DFT results

At the r²SCAN level, Ir-substituting S at the [001] symmetric tilt Σ5 (310) grain boundary in CsCl-type IrAl (solute swapped for an Ir atom 1.3 Å from the plane of the boundary, one per 0.85 nm² of boundary area) (remark: not checked against measurements; the solute relaxes over 1 Å off that site) shows a segregation energy from a substitutional site in bulk IrAl (negative if bound) of -1.98 eV.